{"compound": "Zr₅Pb₃As", "space_group": "P6₃/mcm", "method": "DFT-r2SCAN", "mean interband ε2 from 800 to 2500 nm": 27}